[LAK on r²SCAN geometries] InGaZnO₄ in a low-density amorphous state at 4.75 g/cm³, O atom (bonded to 1 Ga and 2 Zn; 3.62 Å from the defect) at an O vacancy (charge +2; the missing O was bonded to 2 Ga and 1 Zn; nearest metals Ga at 2.5 Å, Ga at 2.9 Å, Zn at 3.0 Å, Ga at 3.6 Å and In at 3.8 Å) (remark: such values missed their lab check; a learned potential made the glass): C_Q (e²qQ/h) of ¹⁷O = 4.67 MHz